compound	system	functional	remark	result
HNEtMe adsorbed on bare NiAl(110)	coverage 1.08 per nm², intact	r²SCAN+rVV10	this method missed its lab check	adsorption energy E_ads (negative = exothermic) -1.21 eV
low-density amorphous InGaZnO4 (5.24 g/cm³)	Zn atom (bonded to 4 O; 3.07 Å from the defect) at interstitial H (charge -1; as H on metal; nearest metals Zn at 1.6 Å, Zn at 1.7 Å, Ga at 2.7 Å, Zn at 3.1 Å and In at 3.1 Å)	LAK on r²SCAN geometries	such values missed their lab check; a learned potential made the glass; usually not the lowest form at this charge	zinc-67 quadrupolar coupling C_Q 6.7 MHz